First-principles data

LAK on r2SCAN geometries run on amorphous In-Ga oxide (In:Ga = 3:1), Ga atom (bonded to 4 O at 1.82 to 1.98 Å), defect-free, quenched sample 1 (remark: such values missed their lab check; a learned potential made the glass) finished: ⁷¹Ga quadrupolar coupling constant C_Q = 21.2 MHz
HSE06 on r2SCAN geometries run on InGaZnO4 quenched into the amorphous state at 3 K ps⁻¹, Ga atom (bonded to 4 O; 3.85 Å from the defect) at an O vacancy (charge +2; the missing O was bonded to 1 In, 1 Ga and 2 Zn; nearest metals Zn at 2.1 Å, In at 2.2 Å, Zn at 2.3 Å, Ga at 2.6 Å and Ga at 3.6 Å) (remark: such values missed their lab check; a learned potential made the glass; includes a lasting rearrangement of the glass) finished: ⁷¹Ga quadrupolar coupling constant C_Q = -11.0 MHz
HSE06 on r2SCAN geometries run on amorphous indium gallium zinc oxide with an atomic ratio of In:Ga:Zn = 1:2:1, Ga atom (bonded to 4 O; 2.38 Å from the defect) at interstitial H (charge +1; as a hydroxyl; nearest metals Ga at 2.4 Å, Ga at 2.4 Å, Zn at 2.4 Å, Ga at 2.7 Å and Zn at 2.8 Å) (remark: such values missed their lab check; a learned potential made the glass) finished: ⁷¹Ga quadrupolar coupling constant C_Q = 20.5 MHz
r²SCAN run on amorphous indium gallium zinc oxide with an atomic ratio of In:Ga:Zn = 2:1:2, Ga atom (bonded to 5 O; 4.00 Å from the defect) at an O vacancy (charge 0; the missing O was bonded to 2 In and 2 Zn; nearest metals Zn at 1.6 Å, Zn at 1.7 Å, In at 1.9 Å, In at 2.6 Å and Ga at 3.4 Å) (remark: such values missed their lab check; a learned potential made the glass; the sign means little, as η is near 1) finished: ⁷¹Ga quadrupolar coupling constant C_Q = -8.9 MHz, EFG asymmetry parameter η = 1